Relaxed structures from a DFT study of F on O's site next to a vacancy of O in La2O3 (P-3m1)

They can include metastable forms and reference structures, such as a clean host or a free molecule. Learned potentials proposed many of the starting structures, and made any amorphous part.

A periodic cell (FLa48O70, charge -1, net moment 2 μB), relaxed in HSE06:
119
Lattice="0 13.5758 0 11.757 -6.7879 0 0 -6.7879 -12.2783" pbc="T T T"
O 5.88 -7.923 -11.372
O 9.812 -7.88 -11.379
O 3.982 -4.552 -11.39
O 7.855 -4.52 -11.382
O 1.944 -1.092 -11.379
O 5.877 -1.135 -11.371
O 9.828 -1.107 -11.351
O 7.775 2.236 -11.39
O 0 2.251 -11.421
O 3.902 2.268 -11.381
O 1.929 5.681 -11.35
La 7.888 -9.075 -10.75
La 2.008 -5.59 -10.804
La 0 -2.391 -10.821
La 3.868 -2.287 -10.75
La 9.749 1.197 -10.805
La 0 4.462 -10.766
La 5.918 -5.67 -10.726
La 9.814 -5.664 -10.73
La 7.842 -2.25 -10.721
La 1.942 1.124 -10.73
La 5.839 1.118 -10.726
La 3.915 4.538 -10.721
O 9.706 -10.141 -9.183
O 3.957 -6.836 -9.16
O 7.858 -6.77 -9.187
O 2.05 -3.354 -9.183
O 5.894 -3.416 -9.182
O 9.81 -3.365 -9.199
F 11.755 -0.194 -9.156
O 3.899 0.018 -9.187
O 7.801 -0.048 -9.159
O 1.946 3.422 -9.198
O 5.863 3.372 -9.182
O 0 0.147 -9.14
La 9.786 -7.892 -7.715
La 3.908 -4.526 -7.709
La 7.816 -4.543 -7.676
La 9.735 -1.181 -7.657
La 1.97 -1.103 -7.715
La 5.871 -1.14 -7.694
La 3.941 2.245 -7.676
La 0 2.26 -7.67
La 7.849 2.262 -7.708
La 2.021 5.607 -7.657
La 5.885 5.648 -7.693
La 0 9.144 -7.738
O 0 -2.229 -7.067
O 9.847 1.106 -7.104
O 1.91 7.894 -7.106
O 5.871 -5.668 -7.024
O 9.785 -5.633 -7
O 3.916 -2.26 -7.029
O 7.82 -2.286 -7.001
O 5.886 1.12 -7.024
O 1.972 1.155 -7.001
O 3.936 4.502 -7.001
O 7.841 4.527 -7.028
O 0 4.557 -7.012
O 9.797 -7.909 -5.265
O 3.893 -4.536 -5.281
O 1.96 -1.12 -5.266
O 7.864 2.252 -5.28
O 0 9.089 -5.283
O 7.818 -4.538 -5.228
O 5.869 -1.136 -5.247
O 9.776 -1.14 -5.246
O 0 2.279 -5.211
O 3.939 2.251 -5.228
O 1.98 5.648 -5.247
O 5.887 5.651 -5.247
La 5.853 -5.667 -4.586
La 9.787 -5.654 -4.574
La 3.907 -2.268 -4.601
La 7.815 -2.276 -4.559
La 0 -2.235 -4.599
La 1.971 1.134 -4.574
La 5.904 1.121 -4.586
La 9.825 1.134 -4.617
La 0 4.548 -4.579
La 3.942 4.513 -4.559
La 7.849 4.52 -4.601
La 1.932 7.922 -4.617
O 0 6.861 -3.177
O 5.84 -3.395 -3.085
O 9.721 -3.378 -3.072
O 0.001 -0.084 -3.084
O 3.913 -0.017 -3.073
O 7.81 0.011 -3.086
O 2.037 3.411 -3.073
O 5.917 3.394 -3.084
O 9.796 3.384 -3.091
O 3.946 6.8 -3.088
O 7.843 6.77 -3.072
O 1.962 10.173 -3.092
La 0 2.307 -1.566
La 7.843 2.262 -1.556
La 0 9.018 -1.591
La 3.914 9.051 -1.555
La 7.854 -4.509 -1.547
La 9.759 -1.157 -1.537
La 1.938 -1.138 -1.549
La 5.842 -1.118 -1.546
La 3.903 2.279 -1.547
La 1.997 5.631 -1.537
La 9.819 5.649 -1.55
La 5.916 5.67 -1.546
O 0 4.615 -1.029
O 9.791 -5.699 -0.925
O 3.897 -2.261 -0.874
O 7.779 -2.248 -0.906
O 1.966 1.09 -0.925
O 5.886 1.135 -0.898
O 9.796 1.128 -0.914
O 3.978 4.541 -0.906
O 7.86 4.527 -0.874
O 1.961 7.916 -0.914
O 5.87 7.923 -0.898
O 0 11.271 -0.894

A periodic cell (FLa48O70, charge -2, net moment 3 μB), relaxed in HSE06:
119
Lattice="0 13.5758 0 11.757 -6.7879 0 0 -6.7879 -12.2783" pbc="T T T"
O 5.888 -7.921 -11.375
O 9.811 -7.873 -11.385
O 3.965 -4.559 -11.382
O 7.85 -4.526 -11.383
O 1.946 -1.085 -11.385
O 5.869 -1.133 -11.375
O 7.792 2.228 -11.383
O 0 2.261 -11.414
O 3.907 2.262 -11.382
O 9.779 -1.135 -11.347
O 1.978 5.653 -11.346
La 1.919 -5.58 -10.854
La 9.838 1.208 -10.855
La 7.898 -9.081 -10.753
La 0 -2.373 -10.829
La 3.858 -2.292 -10.753
La 0 4.502 -10.795
La 5.902 -5.671 -10.728
La 9.815 -5.655 -10.731
La 7.825 -2.254 -10.723
La 1.942 1.133 -10.73
La 5.855 1.117 -10.728
La 3.933 4.534 -10.723
O 9.719 -10.103 -9.175
O 7.869 -6.765 -9.178
O 5.878 -3.425 -9.186
O 9.797 -3.377 -9.185
O 2.038 -3.315 -9.175
F 11.756 -0.189 -9.19
O 3.888 0.022 -9.178
O 1.959 3.41 -9.185
O 5.88 3.363 -9.187
O 4.01 -6.879 -9.123
O 7.747 -0.091 -9.123
O 0 0.163 -9.134
La 0 9.162 -7.754
La 9.784 -7.891 -7.71
La 3.909 -4.529 -7.725
La 7.823 -4.549 -7.676
La 9.727 -1.184 -7.675
La 1.973 -1.103 -7.71
La 5.876 -1.139 -7.697
La 3.934 2.239 -7.676
La 0 2.264 -7.672
La 7.849 2.259 -7.725
La 2.03 5.604 -7.675
La 5.882 5.649 -7.697
O 0 -2.219 -7.051
O 9.848 1.109 -7.132
O 1.909 7.897 -7.133
O 5.875 -5.664 -7.024
O 9.788 -5.632 -6.986
O 3.912 -2.265 -7.028
O 7.824 -2.296 -7.002
O 5.882 1.124 -7.024
O 1.969 1.156 -6.986
O 3.933 4.491 -7.002
O 7.846 4.523 -7.028
O 0 4.56 -7.027
O 9.795 -7.906 -5.254
O 3.89 -4.541 -5.296
O 1.962 -1.118 -5.255
O 5.877 -1.139 -5.261
O 9.779 -1.132 -5.269
O 7.867 2.247 -5.295
O 5.88 5.648 -5.261
O 1.978 5.656 -5.27
O 0 9.085 -5.291
O 7.82 -4.542 -5.227
O 3.937 2.246 -5.227
O 0 2.279 -5.208
La 5.854 -5.674 -4.592
La 9.784 -5.652 -4.56
La 3.914 -2.266 -4.601
La 7.826 -2.275 -4.567
La 0 -2.237 -4.593
La 1.974 1.136 -4.56
La 5.902 1.114 -4.592
La 9.823 1.137 -4.632
La 0 4.548 -4.58
La 3.931 4.513 -4.567
La 7.844 4.522 -4.601
La 1.934 7.924 -4.632
O 0.001 6.849 -3.184
O 5.829 -3.392 -3.092
O 9.69 -3.332 -3.101
O 0.001 -0.113 -3.082
O 3.96 -0.035 -3.113
O 7.815 0.015 -3.098
O 5.928 3.397 -3.091
O 9.796 3.364 -3.102
O 2.068 3.456 -3.101
O 3.941 6.804 -3.1
O 7.796 6.753 -3.112
O 1.961 10.152 -3.103
La 5.833 -1.111 -1.554
La 7.851 2.263 -1.56
La 5.924 5.677 -1.554
La 0 9.001 -1.595
La 3.906 9.051 -1.56
La 7.832 -4.488 -1.548
La 9.761 -1.168 -1.541
La 1.917 -1.13 -1.532
La 0 2.268 -1.548
La 3.925 2.3 -1.548
La 1.996 5.62 -1.542
La 9.84 5.657 -1.533
O 9.712 -5.69 -1.008
O 2.045 1.099 -1.007
O 0 4.609 -1.031
O 3.9 -2.265 -0.887
O 7.771 -2.233 -0.905
O 5.893 1.138 -0.899
O 9.797 1.124 -0.914
O 7.857 4.523 -0.887
O 3.986 4.556 -0.905
O 1.961 7.913 -0.914
O 5.864 7.926 -0.899
O 0 11.231 -0.903

A periodic cell (FLa48O70, charge -3, net moment 2 μB), relaxed in HSE06:
119
Lattice="0 13.5758 0 11.757 -6.7879 0 0 -6.7879 -12.2783" pbc="T T T"
O 5.888 -7.925 -11.367
O 9.802 -7.868 -11.38
O 7.855 -4.521 -11.378
O 11.753 -4.523 -11.414
O 5.876 -1.128 -11.352
O 7.787 2.231 -11.374
O 3.91 2.267 -11.38
O 3.995 -4.589 -11.342
O 9.778 -1.135 -11.336
O 1.934 -1.041 -11.348
O 1.974 5.643 -11.347
La 1.889 -5.543 -10.881
La 0.023 -2.41 -10.858
La 9.83 1.207 -10.851
La 3.818 -2.315 -10.77
La 11.755 -2.281 -10.792
La 7.903 -9.083 -10.748
La 5.916 -5.678 -10.723
La 9.822 -5.657 -10.729
La 7.821 -2.254 -10.716
La 5.849 1.118 -10.723
La 1.94 1.152 -10.723
La 3.929 4.541 -10.719
O 9.712 -10.123 -9.175
O 7.883 -6.764 -9.17
O 5.901 -3.438 -9.164
O 9.805 -3.372 -9.175
O 2.019 -3.324 -9.19
F 11.747 -0.183 -9.188
O 3.88 0.054 -9.151
O 1.961 3.421 -9.171
O 5.874 3.36 -9.172
O 4.034 -6.916 -9.093
O 11.754 -6.575 -9.108
O 7.75 -0.083 -9.111
La 0 9.166 -7.767
La 9.786 -7.882 -7.717
La 3.912 -4.536 -7.737
La 7.823 -4.548 -7.674
La 9.73 -1.182 -7.669
La 1.969 -1.088 -7.718
La 5.872 -1.141 -7.709
La 3.933 2.237 -7.661
La 0 2.271 -7.653
La 7.848 2.254 -7.723
La 2.037 5.605 -7.67
La 5.879 5.642 -7.691
O 11.756 -8.999 -7.068
O 3.904 -2.266 -7.051
O 9.851 1.109 -7.129
O 1.911 7.895 -7.142
O 5.875 -5.666 -7.025
O 9.792 -5.626 -6.973
O 7.827 -2.296 -7.006
O 5.878 1.123 -7.017
O 1.968 1.16 -6.963
O 3.933 4.488 -6.978
O 7.853 4.519 -7.032
O 0.002 4.571 -7.01
O 9.793 -7.902 -5.268
O 3.889 -4.541 -5.313
O 1.96 -1.118 -5.265
O 5.876 -1.145 -5.285
O 9.776 -1.13 -5.265
O 7.864 2.244 -5.298
O 1.98 5.659 -5.256
O 5.889 5.65 -5.259
O 0.005 9.093 -5.312
O 7.817 -4.544 -5.233
O 3.936 2.244 -5.206
O 0.005 2.288 -5.183
La 11.75 -9.02 -4.603
La 5.848 -5.669 -4.595
La 3.916 -2.262 -4.611
La 7.821 -2.281 -4.571
La 11.755 -2.227 -4.559
La 5.897 1.105 -4.582
La 9.834 1.145 -4.637
La 7.849 4.515 -4.604
La 1.932 7.928 -4.629
La 9.786 -5.648 -4.545
La 1.977 1.128 -4.536
La 3.939 4.517 -4.548
O 3.983 -0.087 -3.158
O 11.736 0.104 -3.225
O 11.743 -6.944 -3.103
O 5.823 -3.394 -3.11
O 9.64 -3.323 -3.114
O 7.791 0.012 -3.093
O 5.957 3.415 -3.1
O 9.794 3.365 -3.125
O 2.084 3.468 -3.09
O 3.97 6.823 -3.115
O 7.821 6.762 -3.106
O 1.961 10.138 -3.104
La 5.819 -1.103 -1.552
La 7.835 2.271 -1.558
La 0 8.987 -1.596
La 3.906 9.038 -1.559
La 7.845 -4.483 -1.545
La 1.91 -1.169 -1.533
La 9.722 -1.155 -1.541
La 0.041 2.293 -1.523
La 3.878 2.334 -1.502
La 1.998 5.571 -1.5
La 5.95 5.691 -1.55
La 9.85 5.67 -1.53
O 11.705 -2.128 -1.098
O 2.064 1.028 -1.073
O 9.717 -5.684 -0.992
O 3.904 -2.277 -0.883
O 7.747 -2.237 -0.896
O 5.887 1.143 -0.897
O 9.787 1.136 -0.917
O 11.742 4.426 -0.899
O 7.871 4.525 -0.879
O 4.047 4.594 -0.907
O 1.961 7.909 -0.913
O 5.87 7.936 -0.893

A periodic cell (FLa48O70, charge -1, net moment 2 μB), relaxed in DD-r2SCAN (22.5% exact exchange):
119
Lattice="0 13.59 0 11.7693 -6.795 0 0 -6.795 -12.2225" pbc="T T T"
O 0 2.258 -11.359
O 5.888 -7.93 -11.319
O 9.823 -7.889 -11.326
O 3.977 -4.554 -11.331
O 7.861 -4.523 -11.322
O 1.946 -1.094 -11.326
O 5.881 -1.135 -11.319
O 9.834 -1.107 -11.287
O 7.792 2.241 -11.331
O 3.908 2.272 -11.322
O 1.935 5.688 -11.287
La 0 -2.39 -10.759
La 7.893 -9.079 -10.696
La 5.916 -5.673 -10.67
La 9.823 -5.67 -10.674
La 1.989 -5.588 -10.745
La 3.876 -2.284 -10.696
La 7.847 -2.251 -10.666
La 1.946 1.125 -10.675
La 5.853 1.122 -10.67
La 9.78 1.207 -10.745
La 0 4.474 -10.711
La 3.922 4.544 -10.666
O 9.819 -3.375 -9.153
O 1.95 3.42 -9.153
O 9.718 -10.141 -9.131
O 3.966 -6.838 -9.121
O 7.864 -6.782 -9.147
O 5.893 -3.411 -9.144
O 2.051 -3.346 -9.131
O 3.905 0.013 -9.147
O 7.803 -0.043 -9.121
O 0 0.123 -9.104
O 5.876 3.384 -9.144
F 0 6.616 -9.115
La 9.799 -7.903 -7.682
La 3.913 -4.528 -7.679
La 1.969 -1.108 -7.682
La 5.875 -1.139 -7.663
La 7.856 2.267 -7.679
La 5.893 5.656 -7.663
La 0 9.154 -7.702
La 7.829 -4.546 -7.647
La 9.746 -1.179 -7.633
La 3.94 2.249 -7.647
La 0 2.266 -7.64
La 2.023 5.616 -7.633
O 9.857 1.108 -7.078
O 1.912 7.903 -7.078
O 5.88 -5.67 -6.997
O 9.797 -5.64 -6.973
O 3.921 -2.261 -6.994
O 7.83 -2.286 -6.976
O 0 -2.234 -7.024
O 5.889 1.125 -6.997
O 1.972 1.155 -6.973
O 3.939 4.509 -6.976
O 7.848 4.534 -6.994
O 0 4.564 -6.993
O 3.897 -4.54 -5.251
O 7.872 2.255 -5.251
O 9.808 -7.915 -5.228
O 7.828 -4.54 -5.201
O 1.961 -1.12 -5.228
O 5.879 -1.136 -5.219
O 9.788 -1.139 -5.222
O 0 2.282 -5.189
O 3.941 2.255 -5.201
O 1.981 5.656 -5.222
O 5.89 5.659 -5.219
O 0 9.095 -5.244
La 5.862 -5.671 -4.561
La 3.913 -2.267 -4.571
La 0 -2.239 -4.566
La 5.907 1.124 -4.561
La 9.831 1.135 -4.589
La 7.856 4.528 -4.571
La 1.938 7.93 -4.589
La 9.798 -5.657 -4.544
La 7.827 -2.275 -4.535
La 1.971 1.138 -4.544
La 0 4.55 -4.548
La 3.942 4.52 -4.535
O 5.848 -3.397 -3.067
O 9.742 -3.38 -3.068
O 0 -0.063 -3.062
O 3.93 -0.017 -3.063
O 7.828 0.014 -3.073
O 2.027 3.415 -3.068
O 5.921 3.398 -3.067
O 9.805 3.389 -3.072
O 3.941 6.809 -3.073
O 7.839 6.778 -3.063
O 0 6.856 -3.146
O 1.964 10.184 -3.072
La 0 2.297 -1.554
La 7.853 2.267 -1.551
La 0 9.032 -1.585
La 3.916 9.062 -1.551
La 7.854 -4.514 -1.545
La 9.777 -1.153 -1.538
La 1.942 -1.136 -1.542
La 5.852 -1.119 -1.546
La 3.915 2.28 -1.545
La 1.992 5.642 -1.538
La 5.917 5.676 -1.546
La 9.827 5.659 -1.542
O 0 4.614 -1.028
O 9.782 -5.702 -0.938
O 3.903 -2.261 -0.873
O 7.795 -2.25 -0.908
O 1.987 1.093 -0.938
O 5.895 1.137 -0.896
O 9.807 1.132 -0.909
O 3.974 4.545 -0.908
O 7.866 4.534 -0.873
O 1.962 7.927 -0.909
O 5.874 7.932 -0.896
O 0 11.286 -0.891

A periodic cell (FLa48O70, charge -2, net moment 3 μB), relaxed in DD-r2SCAN (22.5% exact exchange):
119
Lattice="0 13.59 0 11.7693 -6.795 0 0 -6.795 -12.2225" pbc="T T T"
O 0 2.269 -11.352
O 5.896 -7.928 -11.318
O 9.821 -7.875 -11.325
O 3.968 -4.561 -11.321
O 7.856 -4.527 -11.321
O 1.948 -1.08 -11.325
O 5.873 -1.133 -11.318
O 9.788 -1.135 -11.279
O 7.801 2.234 -11.321
O 3.913 2.268 -11.321
O 1.981 5.66 -11.279
La 1.913 -5.579 -10.789
La 0 -2.374 -10.77
La 9.855 1.216 -10.789
La 7.906 -9.086 -10.697
La 5.904 -5.675 -10.668
La 9.824 -5.657 -10.671
La 3.863 -2.291 -10.697
La 7.83 -2.254 -10.663
La 1.945 1.138 -10.671
La 5.865 1.12 -10.668
La 0 4.511 -10.733
La 3.939 4.541 -10.663
O 9.73 -10.11 -9.122
O 4.014 -6.871 -9.084
O 7.873 -6.774 -9.134
O 5.881 -3.419 -9.142
O 9.808 -3.384 -9.138
O 2.039 -3.315 -9.122
O 7.755 -0.077 -9.084
O 3.896 0.021 -9.134
O 0 0.153 -9.089
O 1.961 3.411 -9.138
O 5.888 3.376 -9.142
F 0 6.618 -9.136
La 9.798 -7.897 -7.674
La 3.912 -4.531 -7.693
La 1.971 -1.102 -7.674
La 5.877 -1.137 -7.663
La 7.857 2.264 -7.693
La 5.892 5.658 -7.663
La 0 9.173 -7.718
La 7.834 -4.549 -7.642
La 9.739 -1.179 -7.645
La 3.935 2.246 -7.642
La 0 2.272 -7.636
La 2.03 5.616 -7.645
O 9.858 1.112 -7.099
O 1.911 7.907 -7.099
O 5.883 -5.665 -6.993
O 9.798 -5.635 -6.954
O 3.915 -2.264 -6.993
O 7.832 -2.293 -6.973
O 0 -2.219 -7.012
O 5.886 1.13 -6.993
O 1.971 1.16 -6.954
O 3.937 4.502 -6.973
O 7.854 4.531 -6.993
O 0 4.571 -7
O 3.894 -4.543 -5.263
O 7.875 2.252 -5.263
O 0 9.095 -5.252
O 9.805 -7.91 -5.22
O 7.829 -4.541 -5.195
O 1.964 -1.115 -5.22
O 5.883 -1.136 -5.227
O 9.79 -1.131 -5.238
O 0 2.285 -5.181
O 3.94 2.254 -5.195
O 1.979 5.664 -5.238
O 5.886 5.659 -5.227
La 5.862 -5.674 -4.563
La 3.916 -2.265 -4.57
La 0 -2.237 -4.56
La 5.907 1.121 -4.563
La 9.831 1.139 -4.601
La 7.853 4.53 -4.57
La 1.938 7.934 -4.601
La 9.797 -5.654 -4.524
La 7.835 -2.273 -4.538
La 1.972 1.141 -4.524
La 3.934 4.522 -4.538
La 0 4.553 -4.545
O 0 6.854 -3.156
O 5.836 -3.393 -3.073
O 9.712 -3.338 -3.088
O 0 -0.099 -3.067
O 3.964 -0.03 -3.092
O 7.831 0.02 -3.08
O 5.933 3.402 -3.073
O 9.804 3.375 -3.081
O 2.057 3.457 -3.088
O 3.938 6.815 -3.08
O 7.805 6.765 -3.092
O 1.965 10.17 -3.08
La 7.858 2.269 -1.552
La 0 9.018 -1.587
La 3.911 9.064 -1.552
La 7.84 -4.494 -1.542
La 9.775 -1.16 -1.537
La 1.923 -1.129 -1.524
La 5.843 -1.111 -1.549
La 0 2.274 -1.534
La 3.929 2.301 -1.542
La 1.994 5.635 -1.537
La 5.926 5.684 -1.549
La 9.846 5.666 -1.524
O 9.72 -5.695 -1.01
O 2.049 1.1 -1.01
O 0 4.621 -1.033
O 3.906 -2.263 -0.88
O 7.783 -2.233 -0.906
O 5.899 1.141 -0.895
O 9.807 1.133 -0.908
O 7.863 4.532 -0.88
O 3.986 4.562 -0.906
O 1.962 7.928 -0.907
O 5.87 7.936 -0.895
O 0 11.25 -0.898

A periodic cell (FLa48O70, charge -3, net moment 2 μB), relaxed in DD-r2SCAN (22.5% exact exchange):
119
Lattice="0 13.59 0 11.7693 -6.795 0 0 -6.795 -12.2225" pbc="T T T"
O 11.764 -4.523 -11.352
O 5.894 -7.932 -11.31
O 9.812 -7.871 -11.32
O 3.996 -4.591 -11.28
O 7.86 -4.523 -11.317
O 5.878 -1.127 -11.297
O 9.785 -1.136 -11.268
O 1.934 -1.038 -11.288
O 7.794 2.236 -11.313
O 3.914 2.272 -11.319
O 1.976 5.649 -11.279
La 1.883 -5.546 -10.815
La 0.02 -2.41 -10.799
La 9.846 1.213 -10.788
La 7.909 -9.088 -10.693
La 5.917 -5.682 -10.664
La 9.829 -5.658 -10.669
La 3.823 -2.312 -10.714
La 7.824 -2.255 -10.657
La 11.766 -2.28 -10.729
La 5.857 1.121 -10.663
La 1.942 1.156 -10.664
La 3.935 4.547 -10.66
O 9.724 -10.129 -9.123
O 4.036 -6.906 -9.056
O 7.884 -6.773 -9.126
O 11.764 -6.597 -9.063
O 5.9 -3.43 -9.123
O 9.813 -3.381 -9.128
O 2.02 -3.325 -9.135
F 11.759 -0.172 -9.135
O 7.756 -0.071 -9.072
O 3.888 0.048 -9.11
O 1.96 3.419 -9.124
O 5.881 3.374 -9.13
La 9.799 -7.889 -7.682
La 3.913 -4.538 -7.707
La 1.966 -1.09 -7.684
La 5.871 -1.139 -7.675
La 7.854 2.259 -7.691
La 11.768 2.38 -7.73
La 5.888 5.652 -7.658
La 7.833 -4.549 -7.639
La 9.74 -1.178 -7.64
La 3.932 2.244 -7.627
La -0.001 2.277 -7.616
La 2.034 5.616 -7.641
O 9.858 1.111 -7.096
O 1.911 7.904 -7.108
O 11.767 -9.009 -7.028
O 5.882 -5.667 -6.994
O 3.906 -2.266 -7.015
O 7.834 -2.293 -6.978
O 5.881 1.129 -6.987
O 3.935 4.499 -6.952
O 7.859 4.527 -6.998
O 0 4.581 -6.984
O 9.8 -5.63 -6.941
O 1.969 1.162 -6.932
O 3.891 -4.544 -5.281
O 7.871 2.25 -5.266
O 0.002 9.101 -5.272
O 9.803 -7.908 -5.234
O 7.825 -4.543 -5.201
O 1.96 -1.117 -5.23
O 5.88 -1.141 -5.25
O 9.785 -1.129 -5.235
O 0.003 2.293 -5.157
O 3.937 2.252 -5.177
O 1.979 5.667 -5.227
O 5.892 5.66 -5.227
La 11.762 -9.029 -4.571
La 5.856 -5.67 -4.566
La 3.917 -2.263 -4.582
La 5.9 1.114 -4.553
La 9.837 1.145 -4.605
La 7.857 4.525 -4.574
La 1.935 7.935 -4.599
La 9.798 -5.651 -4.509
La 7.828 -2.278 -4.543
La 11.766 -2.231 -4.522
La 1.975 1.133 -4.5
La 3.939 4.525 -4.52
O 11.748 0.097 -3.194
O 11.754 -6.935 -3.086
O 5.829 -3.395 -3.09
O 9.665 -3.33 -3.101
O 3.983 -0.076 -3.134
O 7.807 0.019 -3.078
O 5.956 3.417 -3.083
O 9.801 3.375 -3.1
O 2.072 3.469 -3.083
O 3.961 6.832 -3.096
O 7.825 6.772 -3.09
O 1.963 10.156 -3.084
La 11.768 2.207 -1.588
La 7.842 2.276 -1.551
La 3.908 9.051 -1.552
La 7.85 -4.487 -1.539
La 1.914 -1.165 -1.524
La 5.826 -1.103 -1.548
La 9.737 -1.15 -1.537
La 0.036 2.295 -1.511
La 3.882 2.334 -1.498
La 1.996 5.585 -1.497
La 5.951 5.698 -1.546
La 9.856 5.675 -1.52
O 11.718 -2.125 -1.102
O 2.065 1.03 -1.076
O 9.72 -5.693 -0.995
O 3.909 -2.276 -0.878
O 7.757 -2.237 -0.898
O 5.892 1.145 -0.894
O 9.797 1.143 -0.91
O 11.753 4.436 -0.893
O 7.875 4.533 -0.873
O 4.046 4.6 -0.91
O 1.96 7.923 -0.907
O 5.874 7.946 -0.89

A periodic cell (FLa48O70, charge -1, net moment 2 μB), relaxed in r2SCAN:
119
Lattice="0 13.632 0 11.8057 -6.816 0 0 -6.816 -12.2535" pbc="T T T"
O 9.852 -7.916 -11.352
O 3.988 -4.568 -11.361
O 7.884 -4.537 -11.354
O 1.953 -1.1 -11.352
O 7.818 2.248 -11.361
O 0 2.265 -11.385
O 3.921 2.278 -11.354
O 5.904 -7.954 -11.348
O 5.902 -1.138 -11.348
O 9.866 -1.11 -11.313
O 1.94 5.706 -11.313
La 1.996 -5.606 -10.766
La 0 -2.388 -10.781
La 9.81 1.21 -10.766
La 7.912 -9.106 -10.719
La 5.933 -5.69 -10.697
La 9.851 -5.688 -10.701
La 3.893 -2.29 -10.719
La 7.873 -2.259 -10.692
La 1.954 1.128 -10.701
La 5.872 1.126 -10.697
La 0 4.487 -10.733
La 3.933 4.557 -10.692
O 9.758 -10.183 -9.16
O 7.885 -6.802 -9.172
O 2.048 -3.367 -9.16
O 5.911 -3.422 -9.169
O 9.845 -3.388 -9.179
O 3.92 0.014 -9.172
O 1.96 3.428 -9.179
O 5.895 3.394 -9.169
O 3.976 -6.859 -9.141
O 7.83 -0.042 -9.141
O 0 0.116 -9.129
F 0 6.671 -9.145
La 9.832 -7.929 -7.704
La 7.853 -4.56 -7.67
La 3.924 -4.544 -7.7
La 9.773 -1.18 -7.656
La 1.973 -1.113 -7.704
La 5.893 -1.142 -7.685
La 0 2.273 -7.666
La 3.953 2.256 -7.67
La 7.881 2.272 -7.7
La 2.032 5.636 -7.656
La 5.913 5.674 -7.685
La 0 9.177 -7.724
O 9.883 1.11 -7.09
O 1.922 7.926 -7.09
O 5.898 -5.687 -7.013
O 9.827 -5.658 -6.995
O 3.931 -2.269 -7.015
O 7.853 -2.293 -6.994
O 0 -2.242 -7.041
O 5.908 1.129 -7.013
O 1.978 1.158 -6.995
O 3.953 4.523 -6.994
O 7.874 4.547 -7.015
O 0 4.58 -7.021
O 3.91 -4.553 -5.262
O 7.896 2.263 -5.262
O 0 9.121 -5.261
O 9.839 -7.94 -5.243
O 7.853 -4.553 -5.214
O 1.966 -1.123 -5.243
O 5.895 -1.138 -5.23
O 9.818 -1.145 -5.238
O 0 2.29 -5.211
O 3.952 2.263 -5.214
O 1.988 5.671 -5.238
O 5.91 5.678 -5.23
La 5.88 -5.687 -4.57
La 9.83 -5.674 -4.557
La 3.923 -2.274 -4.581
La 0 -2.249 -4.577
La 1.976 1.142 -4.557
La 5.925 1.129 -4.57
La 9.861 1.136 -4.599
La 7.882 4.542 -4.581
La 0 4.564 -4.565
La 1.945 7.952 -4.599
La 7.85 -2.282 -4.545
La 3.955 4.534 -4.545
O 0 6.868 -3.154
O 5.865 -3.407 -3.075
O 9.774 -3.389 -3.069
O 0 -0.062 -3.065
O 3.934 -0.014 -3.067
O 7.853 0.013 -3.082
O 2.031 3.427 -3.069
O 5.94 3.409 -3.075
O 9.839 3.399 -3.081
O 3.952 6.829 -3.082
O 7.872 6.802 -3.067
O 1.967 10.215 -3.081
La 7.88 -4.528 -1.551
La 5.87 -1.123 -1.551
La 0 2.305 -1.572
La 3.925 2.288 -1.551
La 7.878 2.274 -1.558
La 5.936 5.693 -1.551
La 0 9.062 -1.589
La 3.928 9.09 -1.558
La 9.808 -1.158 -1.543
La 1.946 -1.135 -1.546
La 1.997 5.658 -1.543
La 9.859 5.681 -1.546
O 0 4.622 -1.009
O 9.819 -5.714 -0.927
O 3.912 -2.268 -0.877
O 7.817 -2.256 -0.908
O 1.986 1.102 -0.927
O 5.912 1.141 -0.901
O 9.839 1.134 -0.912
O 7.893 4.548 -0.876
O 3.988 4.56 -0.908
O 1.967 7.95 -0.912
O 5.893 7.957 -0.901
O 0 11.321 -0.89
